Computed values

formula; space group; system; method; ionisation energy [eV]
γ-InSe; R3m; sheet, 1 layer; rev-vdW-DF2; 6.18